- gas-phase reaction WCl5(CO) → WCl5 + CO: ωB97M(2)//PBE0-D3(BJ) (remark: this method missed its lab check; spin-orbit coupling is treated only roughly) BDE at 298 K 40.9 kJ mol⁻¹
- the gas-phase reaction TaCl3(OH)2 → TaCl3(OH) + OH: ωB97M-V//PBE0-D3(BJ) (remark: not checked against measurements) BDE at 298 K 428.9 kJ mol⁻¹, Gibbs free energy change of the reaction at 298 K and 1 bar 379 kJ mol⁻¹, Gibbs free energy change of the reaction at 500 K and 1 bar 346 kJ mol⁻¹, Gibbs free energy change of the reaction at 700 K and 1 bar 313 kJ mol⁻¹
- gas-phase reaction BH3(OH2) → BH3 + H2O: PBE0-D3(BJ) (remark: this method missed its lab check) BDE at 298 K 59.0 kJ mol⁻¹, reaction entropy ΔSr (298 K, 1 bar) 123 J/(mol K)
- gas-phase reaction Pt(CO)3(NH3) → Pt(CO)2(NH3) + CO: ωB97M-V//PBE0-D3(BJ) (remark: not checked against measurements) BDE at 298 K 56.3 kJ mol⁻¹, Gibbs free energy change of the reaction at 298 K and 1 bar 10 kJ mol⁻¹, Gibbs free energy change of the reaction at 500 K and 1 bar -23 kJ mol⁻¹, Gibbs free energy change of the reaction at 700 K and 1 bar -55 kJ mol⁻¹
- the gas-phase reaction ZrF4(C2H4) → ZrF4 + C2H4: r2SCAN-D4//PBE0-D3(BJ) (remark: not checked against measurements) BDE at 298 K 30.8 kJ mol⁻¹
- gas-phase reaction BCl2 → BCl + Cl: PBE0-D3(BJ) (remark: not checked against measurements) BDE at 298 K 368.8 kJ mol⁻¹, reaction entropy ΔSr (298 K, 1 bar) 108 J/(mol K)
- the gas-phase reaction SnCl3(OSiH3) → SnCl3 + OSiH3: r2SCAN-D4//PBE0-D3(BJ) (remark: not checked against measurements) BDE at 298 K 344.8 kJ mol⁻¹
- the gas-phase reaction CoCl2(tmeda) → CoCl2 + tmeda, tmeda: tetramethylethylenediamine: r2SCAN-D4//PBE0-D3(BJ) (remark: not checked against measurements) BDE at 298 K 209.6 kJ mol⁻¹
- gas-phase reaction Zr(iBu)(NMe2)3 → Zr(NMe2)3 + iBu: CCSD(T)//PBE0-D3(BJ) (remark: not checked against measurements) BDE at 298 K 295.4 kJ mol⁻¹
- gas-phase reaction BCl2(OEt) → BCl2 + OEt: ωB97M-V//PBE0-D3(BJ) (remark: not checked against measurements) BDE at 298 K 570.3 kJ mol⁻¹, Gibbs free energy change of the reaction at 298 K and 1 bar 514 kJ mol⁻¹, Gibbs free energy change of the reaction at 500 K and 1 bar 475 kJ mol⁻¹, Gibbs free energy change of the reaction at 700 K and 1 bar 436 kJ mol⁻¹
- gas-phase reaction Li(dmap) → Li + dmap, dmap: 1-dimethylamino-2-propoxo: r2SCAN-D4//PBE0-D3(BJ) (remark: not checked against measurements) BDE at 298 K 371.7 kJ mol⁻¹
- gas-phase reaction YCp2(CF3) → YCp2 + CF3: ωB97M-V//PBE0-D3(BJ) (remark: not checked against measurements) BDE at 298 K 381.9 kJ mol⁻¹, Gibbs free energy change of the reaction at 298 K and 1 bar 331 kJ mol⁻¹, Gibbs free energy change of the reaction at 500 K and 1 bar 294 kJ mol⁻¹, Gibbs free energy change of the reaction at 700 K and 1 bar 259 kJ mol⁻¹
- the gas-phase reaction SiPh(OMe)3 → Si(OMe)3 + Ph: ωB97M(2)//PBE0-D3(BJ) (remark: not checked against measurements) BDE at 298 K 455.8 kJ mol⁻¹
- the gas-phase reaction GeCl3(hfac) → GeCl3 + hfac, hfac: hexafluoroacetylacetonato: PBE0-D3(BJ) (remark: not checked against measurements) BDE at 298 K 272.4 kJ mol⁻¹, reaction entropy ΔSr (298 K, 1 bar) 206 J/(mol K)
- gas-phase reaction SnH2Et2 → SnH2Et + Et: PBE0-D3(BJ) BDE at 298 K 259.1 kJ mol⁻¹, reaction entropy ΔSr (298 K, 1 bar) 193 J/(mol K)
- gas-phase reaction BMe2(NEt2) → BMe2 + NEt2: r2SCAN-D4//PBE0-D3(BJ) (remark: not checked against measurements) BDE at 298 K 473.0 kJ mol⁻¹
- gas-phase reaction BPh3 → BPh2 + Ph: ωB97M-V//PBE0-D3(BJ) (remark: not checked against measurements) BDE at 298 K 498.8 kJ mol⁻¹, Gibbs free energy change of the reaction at 298 K and 1 bar 434 kJ mol⁻¹, Gibbs free energy change of the reaction at 500 K and 1 bar 388 kJ mol⁻¹, Gibbs free energy change of the reaction at 700 K and 1 bar 343 kJ mol⁻¹
- the gas-phase reaction Zn(mmp)2 → Zn(mmp) + mmp, mmp: 1-methoxy-2-methyl-2-propoxo: CCSD(T)//PBE0-D3(BJ) (remark: not checked against measurements) BDE at 298 K 430.1 kJ mol⁻¹
- the gas-phase reaction Hf(NMe2)4(NCMe) → Hf(NMe2)4 + MeCN, NCMe: acetonitrile: CCSD(T)//PBE0-D3(BJ) (remark: not checked against measurements) BDE at 298 K 28.6 kJ mol⁻¹
- gas-phase reaction WOCl4(OMe2) → WOCl4 + Me2O: ωB97M(2)//PBE0-D3(BJ) (remark: this method missed its lab check) BDE at 298 K 75.0 kJ mol⁻¹
- gas-phase reaction AlCl2(NHiPr) → AlCl2 + NHiPr: ωB97M-V//PBE0-D3(BJ) (remark: not checked against measurements) BDE at 298 K 426.7 kJ mol⁻¹, Gibbs free energy change of the reaction at 298 K and 1 bar 370 kJ mol⁻¹, Gibbs free energy change of the reaction at 500 K and 1 bar 328 kJ mol⁻¹, Gibbs free energy change of the reaction at 700 K and 1 bar 288 kJ mol⁻¹
- gas-phase reaction Ti(C5Me5)Br3 → Ti(C5Me5)Br2 + Br: ωB97M(2)//PBE0-D3(BJ) (remark: the functionals disagree widely) BDE at 298 K 322.3 kJ mol⁻¹
- gas-phase reaction Sn(NH2)2(NMe2)2 → Sn(NH2)(NMe2)2 + NH2: ωB97M-V//PBE0-D3(BJ) (remark: not checked against measurements) BDE at 298 K 299.9 kJ mol⁻¹, Gibbs free energy change of the reaction at 298 K and 1 bar 251 kJ mol⁻¹, Gibbs free energy change of the reaction at 500 K and 1 bar 216 kJ mol⁻¹, Gibbs free energy change of the reaction at 700 K and 1 bar 182 kJ mol⁻¹
- gas-phase reaction TiBr2 → TiBr + Br: ωB97M(2)//PBE0-D3(BJ) BDE at 298 K 430.9 kJ mol⁻¹
- gas-phase reaction SnH2(PH3) → SnH2 + PH3: CCSD(T)//PBE0-D3(BJ) (remark: not checked against measurements) BDE at 298 K 58.5 kJ mol⁻¹
- gas-phase reaction ZrCl3(dmp) → ZrCl3 + dmp, dmp: 3-dimethylaminopropyl: r2SCAN-D4//PBE0-D3(BJ) (remark: not checked against measurements) BDE at 298 K 342.5 kJ mol⁻¹
- gas-phase reaction HfEt(OMe)3 → Hf(OMe)3 + Et: ωB97M(2)//PBE0-D3(BJ) (remark: not checked against measurements) BDE at 298 K 299.7 kJ mol⁻¹
- gas-phase reaction Ti(C5Me5)(OMe)3 → Ti(C5Me5)(OMe)2 + OMe: PBE0-D3(BJ) (remark: not checked against measurements) BDE at 298 K 335.4 kJ mol⁻¹, reaction entropy ΔSr (298 K, 1 bar) 182 J/(mol K)
- the gas-phase reaction HfMe(OMe)3 → HfMe(OMe)2 + OMe: r2SCAN-D4//PBE0-D3(BJ) (remark: not checked against measurements) BDE at 298 K 486.8 kJ mol⁻¹
- gas-phase reaction GeCl(OiPr)3 → Ge(OiPr)3 + Cl: ωB97M(2)//PBE0-D3(BJ) BDE at 298 K 414.9 kJ mol⁻¹
- gas-phase reaction Ti(tBu)4 → Ti(tBu)3 + tBu: ωB97M(2)//PBE0-D3(BJ) BDE at 298 K 213.2 kJ mol⁻¹
- gas-phase reaction SbH2(vinyl) → SbH2 + vinyl: PBE0-D3(BJ) (remark: not checked against measurements) BDE at 298 K 264.4 kJ mol⁻¹, reaction entropy ΔSr (298 K, 1 bar) 163 J/(mol K)